DFT results

| Compound | Space group | Theory | Result |
|---|---|---|---|
| SrCe2Se4 | I-42d | r2SCAN meta-GGA | ΔEf -2.28 eV atom⁻¹ |
| Cd2Cu2O5 | P2/c, monoclinic | r2SCAN meta-GGA | density 6.53 g/cm³; energy above the convex hull of competing phases 1 meV per atom; energy of cohesion 3.64 eV atom⁻¹ |